Calculated properties

MACE-MPA-0 (machine-learned potential) gives Cd2HgSe3 [Cc] (+0.75% biaxial strain in the (001) plane) (remark: without LO-TO splitting) an ω_max(Γ) of 161 cm^-1.
r2SCAN+rVV10 predicts that VHfCa2N4 [P2/m] (in the Ca2HfTaN4 lattice) has a total magnetic moment per atom of 0.12 μB/atom.